DFT results

With r2SCAN ΔSCF on r2SCAN+rVV10 geometries, we obtain for a Mo atom (bonded to 2 O and 2 Cl, and to O of the surface) of intact adsorbed MoO2Cl2 on aminated monoclinic HfO2(001), with 3.8 bridging NH2 and 3.8 bridging OH per nm² (coverage 0.95 per nm²) (remark: not checked against measurements; the surface is metastable, as it has a lower form; less sure for a transition metal in a compound) an initial-state Mo 3d5/2 binding-energy shift vs. Mo bound to 2 O and 2 Cl in MoO$_{2}$Cl$_{2}$(g) of -1.10 eV.